First-principles data

gallium mononitride (GaN), V(Ga)–Fe(Ga) pair, charge -2, spin 3, about C1 symmetry, nucleus: Fe with 4 N at 1.84 to 2.00 Å, part of the defect and with the most spin by PBEsol on HSE06 geometries (remark: transition-metal guests' couplings missed their lab check; not a gapped ground state in this method; the orbital term is left out, and may be large) => A_iso(⁵⁷Fe) -8.05 MHz, axial component T of the ⁵⁷Fe hyperfine tensor (A∥ = a_iso + 2T) -0.36 MHz